DFT results

* the reaction CH3CH2OH* → CH3CH2O* + H* on Rh(111) precovered with 6.0 Cl per nm², 1.01 nm² cell: r2SCAN+rVV10//rev-vdW-DF2 (remark: not checked against measurements; the slab's lower magnetic state isn't used) reaction energy (each species adsorbed separately) 0.39 eV
* decomposition of surface-bound C2H5 to surface-bound C2H4 and hydrogen adatom on Ru(0001): optB88-vdW//rev-vdW-DF2 (remark: not checked against measurements) reaction energy (each species adsorbed separately) -0.34 eV
* bare (100) face of TiN, reaction HfCpCl3 → C5H4Cl3Hf* + H* (by C-H scission, with the H going to the surface's N; HfCpCl3 = trichloro(cyclopentadienyl)hafnium), 1.16 nm² periodic slab model: r2SCAN+rVV10 (remark: not checked against measurements) reaction energy (from the separated reactants to the adsorbed products) -1.69 eV
* amorphous HfO2 with 6.7 OH/nm², reaction O-H* + BuCCH → O-(BuCCH·H)* (BuCCH = 1-hexyne), 1.19 nm² periodic slab model: rev-vdW-DF2//r2SCAN+rVV10 (remark: not checked against measurements; one patch of a glass that a learned potential made) reaction energy (from the separated reactants to the adsorbed products, with the surface annealed) -1.94 eV
* amorphous Al2O3 with 7.2 OH per nm², reaction O-H* + MoF6 → O-MoF5* + HF at a full inhibitor layer of ethanol (bound by EtOH + OH* → C2H5O* + H2O; 5.4 per nm²), 1.11 nm² cell: r2SCAN+rVV10 (remark: not checked against measurements; one patch of a glass that a learned potential made; the slab has a lower form) reaction energy (from the separated reactants to the separated products) -0.52 eV
* H-terminated 4H-SiC(0001) (except at the reaction site), reaction Br* + H* → HBr(g) (recombinative desorption) at two neighbouring top atoms (Si-Br and Si-H), computational cell spanning 0.98 nm^2: HSE06-D3(BJ)//r2SCAN+rVV10 (remark: not checked against measurements) reaction energy (to the separated products) 4.38 eV
* amorphous InGaZnO4 with a surface OH density of 6.9 nm⁻², reaction O-H* + BCl3 → O-BCl2* + HCl (first ligand exchange), computational cell spanning 1.16 nm^2: r2SCAN+rVV10 (remark: not checked against measurements; one patch of a glass that a learned potential made) reaction energy (from the separated reactants to the separated products, at the best site found) -1.28 eV
* Mo (110), bare, reaction MoCl5 → MoCl4* + Cl* at a full inhibitor layer of N,N-dimethylaniline (bound by PhNMe2 → C8H10N* + ½ H2; 2.0 per nm²), less one molecule per cell,, 1.54 nm² periodic slab model: rev-vdW-DF2//r2SCAN+rVV10 (remark: not checked against measurements; other bonds change too) reaction energy (from the separated reactants to the adsorbed products) -7.12 eV